{"compound": "Mg2Ca6Ba", "space_group": "No. 123", "system": "neutral xenon interstitial (Xe(i)), 36-atom cell", "method": "r²SCAN", "density of states within about 0.4 eV of the Fermi level [states/eV per atom]": 1.069}
{"compound": "Pt3IrZr2Si4", "space_group": "No. 115", "method": "r2SCAN+D3(BJ)", "density of states within about 0.4 eV of the Fermi level [states/eV per atom]": 0.191}
{"compound": "Y3CaSi8", "space_group": "No. 115", "system": "neutral vacancy on the yttrium sublattice (V(Y)) (site 1 of 2), 24-atom cell", "method": "BEEF-vdW", "density of states within about 0.4 eV of the Fermi level [states/eV per atom]": 0.326}
{"compound": "GaZnTiZr", "space_group": "No. 119", "system": "substitutional niobium on the zirconium site (Nb(Zr)), 1 in 8", "method": "HSE12s", "density of states within about 0.4 eV of the Fermi level [states/eV per atom]": 0.583}
{"compound": "Co7Si", "space_group": "No. 225", "system": "substitutional germanium on the silicon site (Ge(Si)), 1 in 4", "method": "GGA-PBEsol", "density of states within about 0.4 eV of the Fermi level [states/eV per atom]": 1.368, "spin polarisation near the Fermi level [%]": -42.27, "net spin moment of the cell [μB]": 36.72, "largest spin moment on one atom [μB]": 1.549}
{"compound": "W2Nb2S3Se5", "space_group": "No. 6", "system": "neutral vacancy on the tungsten sublattice (V(W)) (next to 2 S and 4 Se), 24-atom cell", "method": "rSCAN", "density of states within about 0.4 eV of the Fermi level [states/eV per atom]": 0.292}
{"compound": "In3S4", "space_group": "No. 2", "method": "mBEEF", "density of states within about 0.4 eV of the Fermi level [states/eV per atom]": 0.182}
{"compound": "MoZr4HfN6", "space_group": "No. 156", "system": "substitutional tungsten on the zirconium site (W(Zr)) (site 1 of 4), 1 in 16", "method": "HSE06", "density of states within about 0.4 eV of the Fermi level [states/eV per atom]": 0.230}
{"compound": "In3Pd2", "space_group": "No. 164", "system": "substitutional yttrium on the palladium site (Y(Pd)), 1 in 18", "method": "GGA-PBEsol", "density of states within about 0.4 eV of the Fermi level [states/eV per atom]": 0.321}
{"compound": "In12AgMg3", "space_group": "No. 123", "system": "neutral silver-on-magnesium antisite (Ag(Mg)) (site 2 of 2), 32-atom cell", "method": "GGA-PBEsol", "density of states within about 0.4 eV of the Fermi level [states/eV per atom]": 0.421}
{"compound": "RuZrBa2O6", "space_group": "No. 225", "method": "MS-B86bl", "density of states within about 0.4 eV of the Fermi level [states/eV per atom]": 0.252, "spin polarisation near the Fermi level [%]": -94.45, "largest spin moment on one atom [μB]": 1.414}
{"compound": "L12 Ir3Ta", "system": "substitutional scandium on the tantalum site (Sc(Ta)), 1 in 8", "method": "HSE06", "density of states within about 0.4 eV of the Fermi level [states/eV per atom]": 0.256}